Calculated properties

formula & space group & case & functional & remark & surface formation energy [J/m2] \\
\hline
potassium aluminum fluoride (K₂AlF₆) & P3̄m1, No. 164 & (112̄0)-oriented surface, 11.2 Å thin film & HISS & doubtful: it includes the strain energy of another functional's geometry & 0.2 \\